DFT results

[rev-vdW-DF2] tetragonal TiNi in P4/nmm: DOS near E_F (about ±0.4 eV) = 1.173 states/eV per atom
[PBEsol] monoclinic CoPt₂Al₄ in P2/m: DOS near E_F (about ±0.4 eV) = 0.223 states/eV per atom, ΔH_mix relative to Pt₃Al₄ (R-3m) and Co₃Al₄ (R-3m) = -12.67 meV/atom
[r2SCAN] CaLa9Y2 in P4/mmm, neutral Ca interstitial, 24-atom cell: DOS near E_F (about ±0.4 eV) = 1.200 states/eV per atom
[HSE06+D3(BJ)] trigonal Nb₂CSSe in P3m1, N_C, 1/7 substitution: DOS near E_F (about ±0.4 eV) = 0.233 states/eV per atom
[r2SCAN] monoclinic Fe₂Sc₄Si₃Ge in Cm: DOS near E_F (about ±0.4 eV) = 0.608 states/eV per atom, ΔH_mix relative to FeSc₂Si₂ (Immm) and FeSc₂Ge₂ (Immm) = 18.48 meV/atom
[r2SCAN] hexagonal VCoSi in P6₃mc: DOS near E_F (about ±0.4 eV) = 0.473 states/eV per atom
[r2SCAN+SOC] tetragonal ZrAg₂In in P4mm, neutral In_Zr, supercell size: 32 atoms: DOS near E_F (about ±0.4 eV) = 0.486 states/eV per atom
[r2SCAN] monoclinic In₆GaTe₆Se in Cm, neutral Ga_Te (site 1 of 6), supercell size: 42 atoms: DOS near E_F (about ±0.4 eV) = 0.333 states/eV per atom
[HSE06] L10 CoPt in P4/mmm, Ir_Pt, 25% Ir-doped (remark: doubtful: the cell isn't fully relaxed): DOS near E_F (about ±0.4 eV) = 0.268 states/eV per atom, degree of spin polarisation around E_F = -0.74 %, net spin magnetic moment per cell = 10.76 Bohr magnetons, maximum site-projected spin moment = 2.453 Bohr magnetons
[r2SCAN] CaMoO3 in Pnma, Sb substituting for Ca, 12.5% Sb: DOS near E_F (about ±0.4 eV) = 0.506 states/eV per atom
[PBEsol] LaZnNiGe2 in I-4m2, Mg substituting for Zn, 1 in 5: DOS near E_F (about ±0.4 eV) = 0.324 states/eV per atom
[HSEsol] W2TiMoS8 in P3m1, neutral H interstitial, 48-atom cell: DOS near E_F (about ±0.4 eV) = 0.100 states/eV per atom